Simulation summary

Crystal & System & Functional & Remark & net Ru atom uptake per ALD cycle at 200 °C [atoms/nm²] \\
\hline
thermal ALD of Ru on Ru(10-15) from Ru(dmpd)2, then O3 & doses: 10 Pa for 2 s then 100 Pa for 10 s, with 5 s purges, dmpd: 2,4-dimethylpentadienyl & a mean-field microkinetic model on RPBE//rev-vdW-DF2 (worse than guessing on published processes) & this model missed its lab check; every site acts as a step edge in the model; the precursor already loosens a ligand as it lands; the model has no sink for the precursor's carbon, so any that stays limits growth; saturation is unsure, as dense layers rebuild the surface; self-limited growth & 0.84 \\